Computed values

According to vdW-DF2, W2MoO9 [Cmmm] (-0.75% uniaxial strain along [010]) (remark: doubtful: the gap is so narrow that the bands may be inverted) has a harmonic mean of the directional hole effective masses of 1.932 m_0.